DFT results

* tetragonal V₆MoRu in P4/mmm, vanadium-site titanium (Ti_V) (site 1 of 3), 1 of 24 replaced: PET-OMat-S (machine-learned potential) ΔE_sub 0.2 eV
* monoclinic SrWO₄ in C2/c, tungsten-site nickel (Ni_W), 1 of 4 replaced: r2SCAN ΔE_sub 11.1 eV
* ScPd5As in P4/mmm, Ga substituting for As, 1 in 4: r²SCAN+rVV10+SOC ΔE_sub -0.4 eV
* triclinic Al₇P₃As₄ in P1, arsenic-site antimony (Sb_As) (site 4 of 4), 1 of 8 replaced: optB86b-vdW (remark: doubtful: it includes the strain energy of another functional's geometry) ΔE_sub 1.0 eV
* triclinic Ga₂AsSb in P1, gallium-site cadmium (Cd_Ga) (site 4 of 4), 1 of 16 replaced: HSE06 ΔE_sub 1.1 eV
* orthorhombic Ta₂NbWS₈ in Pmm2, sulfur-site arsenic (As_S) (site 4 of 4), 1 of 32 replaced: MS-PBEl (remark: doubtful: it includes the strain energy of another functional's geometry) ΔE_sub 2.1 eV
* rhombohedral Sc₄PdNi₂Cu in R3̄m, palladium-site cadmium (Cd_Pd), 1 of 4 replaced: WC (remark: doubtful: it includes the strain energy of another functional's geometry) ΔE_sub 1.6 eV
* orthorhombic LaGe₅ in Immm, germanium-site aluminum (Al_Ge) (10-fold site), 1 of 20 replaced: LDA (remark: doubtful: it includes the strain energy of another functional's geometry) ΔE_sub -0.1 eV
* rhombohedral Mg₃Rh₃Bi in R3̄m, bismuth-site germanium (Ge_Bi), 1 of 4 replaced: HSE06 ΔE_sub -1.1 eV
* hexagonal Ba₃ZrRu₂O₉ in P6₃/mmc, ruthenium-site silver (Ag_Ru), 1 of 4 replaced: r²SCAN+rVV10 ΔE_sub 4.1 eV
* CaGeO₃ perovskite in Pnma, calcium-site tellurium (Te_Ca), 1 of 8 replaced: r2SCAN ΔE_sub 9.1 eV
* cubic CoPt₃ in Pm3̄m, cobalt-site tin (Sn_Co), 1 of 8 replaced: PBEsol ΔE_sub -0.8 eV